Simulation summary

| crystal | system | theory | remark | Cl 2p3/2 core-level shift in the initial-state approximation (referenced to Cl bonded to Cl in gas-phase Cl<sub>2</sub>) [eV] |
|---|---|---|---|---|
| hydroxylated w-ZnO(0001) with a bridging OH coverage of 5.6 nm⁻² | Cl atom (bonded to O and Zn of the surface; accepting an H bond from O) of reacted Cl2 (split into Cl (on Zn) and Cl (on O and Zn)), at a coverage of 0.92/nm² | r²SCAN ΔSCF on r²SCAN+rVV10 geometries | not checked against measurements; the slab has an unscreened polarization field; other products may be lower | -1.78 |